AgYOSe (11-20) surface (R-3m), t_film = 5.9 Å / r2SCAN (remark: doubtful: the cells may differ in a second way, such as a distortion that only some of them made, so their differences needn't come from the stated change) / EA 3.22 eV
ZnBeTe2 (010) surface (Pna2_1), t_film = 16.5 Å / PBEsol / EA 3.27 eV
GeP (R-3m), sheet, 3 layers / HSE06+D3(BJ) / EA 4.52 eV
K2PuCl6 (C2/m), (001) surface, 12.0 Å film / HISS (remark: doubtful: the cells may differ in a second way, such as a distortion that only some of them made, so their differences needn't come from the stated change) / EA 4.53 eV
CoSrNa2O4 (100) surface (I-4), t_film = 5.7 Å / HISS / EA 3.47 eV
ZrPd2O6 (P-31m), (11-20) surface, 10.2 Å film / PBEsol / EA 6.40 eV
SrTeF6 (100) surface (C2/m), t_film = 4.5 Å / HSE06 / EA 2.43 eV
CaZrO3 (R3c), (11-20) surface, 8.4 Å film / HSEsol / EA 1.84 eV
SnHg2SiAs4 (100) surface (I-4), t_film = 12.0 Å / PBEsol / EA 4.36 eV
In2Co3O8 (110) surface (C2/m), t_film = 9.9 Å / HSE06 (remark: doubtful) / EA 4.64 eV
Al3InAs3Sb (11-20) surface (R3m), t_film = 10.4 Å / r2SCAN / EA 4.26 eV
AlB2PAs2 (100) surface (Imm2), t_film = 3.5 Å / HLE17 / EA 4.71 eV
VCsO3 (010) surface (Pbcm), t_film = 12.1 Å / TASK / EA 2.44 eV
SnSrTeO6 (11-20) surface (P312), t_film = 8.0 Å / rVV10 / EA 5.20 eV
AlY4Cl5 (010) surface (C2/m), t_film = 3.7 Å / HISS / EA 2.60 eV
VTlK2Se4 (001) surface (I-42m), t_film = 19.1 Å / AM05 / EA 4.20 eV